DFT results

the reaction N2H4* → NH2NH* + H* on Ir(211) precovered with 1.6 hfac per nm², 1.82 nm² cell, hfac: hexafluoroacetylacetonate / harmonic transition-state theory on RPBE//rev-vdW-DF2 (remark: any barrier to entering the layer is left out) / log10(reaction probability per collision from the gas) at 300 °C, site blocking by the layer ignored 0.0
breakup of surface-bound Ru(CH2CHCHCH2)(CO)3 into adsorbed Ru(CO)3 and CH2CHCHCH2 fragments on the (0001) face of ruthenium already carrying 7.5 NH per square nanometer, lateral cell area: 1.59 nm² / harmonic transition-state theory on r2SCAN+rVV10//rev-vdW-DF2 (remark: the same calculation in rev-vdW-DF2 missed its lab check on clean surfaces' barriers; the layer has a lower arrangement that the search missed; no saddle, and the path may rise further; may be too fast, as any rise to the separated fragments isn't counted) / log10(reaction probability per collision from the gas) at 300 °C, site blocking by the layer ignored 0.0
elementary step SiH2I2* → SiHI2* + H* on the Si termination of tetragonal MoSi2(112) at 6.5 nm⁻² Br precoverage, lateral cell area: 1.24 nm² / harmonic transition-state theory on RPBE//rev-vdW-DF2 (remark: the layer has a lower arrangement that the search missed; the surface itself rearranges; the layer rearranges into a higher form than its reference, and a lower one may exist) / log10(reaction probability per collision from the gas) at 300 °C, site blocking by the layer ignored -28.5
reaction Pt(CH2CHCH2)2* → Pt(CH2CHCH2)* + CH2CHCH2* on Si-terminated PtSi(011) (axes b < a < c) precovered with 15.8 Si per nm², lateral cell area: 1.58 nm² / harmonic transition-state theory on r2SCAN+rVV10//rev-vdW-DF2 (remark: the same calculation in rev-vdW-DF2 missed its lab check on clean surfaces' barriers; the barrier may be far too high, as the path may not begin at the reactant's lowest pose; the surface itself rearranges; the search may have missed a lower arrangement of the layer; may be too fast, as any rise to the separated fragments isn't counted) / log10 of the reaction probability per incident gas molecule at 300 °C 0.0